First-principles data

(110)-oriented Dy2ZrS5 surface in Pnma, outermost layer S, subsurface 2 S / r2SCAN / Δz of surface S (positive away from the slab center): -0.05 Å